Compound, Space group, Method, Formation energy from the elements [eV per atom]
K2CdAu4S4, "Ibam, no. 72", r²SCAN, -0.69